DFT results

At the r²SCAN+rVV10 level, the reaction OH(surface) + 1/2 Cl2(g) → Cl(surface) + 1/2 O2(g) + 1/2 H2(g) on hydroxylated tetragonal SrTiO3(001) (SrO termination, reconstructed) with Sr-Sr bridging OH and lattice OH, after replacing 0.8 OH per nm² with Cl (1.21 nm² cell) (remark: not checked against measurements) shows an integral reaction energy at this coverage, averaged from zero coverage of 0.40 eV. According to rev-vdW-DF2//r²SCAN+rVV10, the reaction 1/2 F2(g) → F(surface) on 18.6 F/nm² adsorbed on the initially bare 4H-SiC (11-20) surface (1.07 nm² cell) (remark: r2SCAN+rVV10 missed its lab check on metals; a rebuilt layer, which a real surface needn't reach) has an integral reaction energy at this coverage, averaged from zero coverage of -4.01 eV and an incremental reaction energy, averaged from 14.9 per nm² up to this coverage of -3.22 eV. According to RPBE//r²SCAN+rVV10, the reaction HF(g) → F(surface) + 1/2 H2(g) on rearranged form of bare C54-TiSi2(001), after adsorbing 11.5 F per nm² (1.57 nm² cell) (remark: not checked against measurements; a rebuilt layer, which a real surface needn't reach) has an integral reaction energy at this coverage, averaged from zero coverage of -1.14 eV. At the r²SCAN+rVV10 level, the reaction O(g) → O(surface) on 0.8 O per nm² adsorbed on fully Cl-capped Ge(111) (one Cl on every topmost Ge) (1.25 nm² cell) (remark: this method missed its lab check on metals; a rebuilt layer, which a real surface needn't reach) shows an integral reaction energy at this coverage, averaged from zero coverage of -4.41 eV. According to rev-vdW-DF2//r²SCAN+rVV10, the reaction H2S(g) → S(surface) + H2(g) on initially bare Rh(111), after adsorbing 8.0 S per nm² (0.75 nm² cell) (remark: r2SCAN+rVV10 missed its lab check; r2SCAN+rVV10's magnetism here may be an artefact) has an integral reaction energy at this coverage, averaged from zero coverage of -1.78 eV. According to HSE06//r²SCAN+rVV10, the reaction OH(surface) + 1/2 Br2(g) → Br(surface) + 1/2 O2(g) + 1/2 H2(g) on OH/H-terminated AlN(10-10) (OH on every top Al, H on every top N) with 1.1 OH nm⁻² exchanged for Br (0.93 nm² cell) (remark: not checked against measurements; the starting surface has a lower form) has an integral reaction energy at this coverage, averaged from zero coverage of 1.92 eV. At the r²SCAN+rVV10 level, the reaction 1/2 F2(g) → F(surface) on Si(111) slab with F surface coverage of 2.6 atoms per square nanometre, built from the bare (2×2) surface with adatoms and rest atoms (1.53 nm² cell) (remark: this method missed its lab check on metals; a rebuilt layer, which a real surface needn't reach) shows an integral reaction energy at this coverage, averaged from zero coverage of -4.94 eV and an incremental reaction energy, averaged from 1.3 per nm² up to this coverage of -5.07 eV. According to rev-vdW-DF2//r²SCAN+rVV10, the reaction HI(g) → I(surface) + 1/2 H2(g) on CoSi2(111) (Si/Co/Si trilayer termination) + 0.9 I/nm² (adsorbed on the bare surface) (1.10 nm² cell) (remark: not checked against measurements) has an integral reaction energy at this coverage, averaged from zero coverage of -1.44 eV.